Calculated properties

[RPBE-D3//r2SCAN+rVV10] NH2 adsorbed on amorphous HfO2 with 6.7 F per nm², coverage 0.84 per nm², intact (remark: not checked against measurements; one small patch, and a learned potential made the glass; the surface is metastable, as it has a lower form; a bond of the surface opens): adsorption energy (negative if bound) = -1.15 eV
[optB88-vdW//rev-vdW-DF2] O2 adsorbate on Ru(10-11) (remark: the same calculation in rev-vdW-DF2 missed its lab check; some starts fell apart, so it may be short-lived): adsorption energy (negative if bound) = -2.47 eV, formation energy (against H2O(g) and H2(g)) = 2.30 eV
[rev-vdW-DF2//r2SCAN+rVV10] α-cristobalite SiO2(101) with 4.9 F per nm² and adsorbed SiCl4, not dissociated, surface concentration 0.61E14 cm-2 (remark: not checked against measurements): adsorption energy (negative if bound) = -0.30 eV
[RPA+rSE@PBEsol//r2SCAN+rVV10] acetylacetone (enol) adsorbed on hydroxylated monoclinic ZrO2(-111), with 4.5 bridging OH per nm², not dissociated, surface concentration 0.75E14 cm-2 (remark: not checked against measurements; at best metastable, as a reacted form is lower in r2SCAN+rVV10; a bond of the surface opens): adsorption energy (negative if bound) = -1.29 eV
[ωB97M-V//r2SCAN+rVV10] MoCl5 adsorbed on amorphous Si3N4 with 4.3 NH2 and 4.3 NH per nm², coverage 0.86 per nm², intact (remark: not checked against measurements; one small patch, and a learned potential made the glass; the surface is metastable, as it has a lower form): adsorption energy (negative if bound) = -1.62 eV
[RPBE-D3//r2SCAN+rVV10] GaEt3 adsorbed on bare anatase TiO2(101), not dissociated, surface concentration 0.86E14 cm-2 (remark: not checked against measurements): adsorption energy (negative if bound) = -1.28 eV
[RPBE-D3//r2SCAN+rVV10] adsorbed CH3F on a bare α-Al2O3 (0001) surface, not dissociated, surface concentration 0.73E14 cm-2 (remark: not checked against measurements): adsorption energy (negative if bound) = -0.82 eV
[ωB97M-V//r2SCAN+rVV10] Ge(100)-(2×1) with one SH and one H on each dimer (SH all on the same side of the row) and adsorbed HF, not dissociated, surface concentration 0.78E14 cm-2 (remark: not checked against measurements): adsorption energy (negative if bound) = -0.49 eV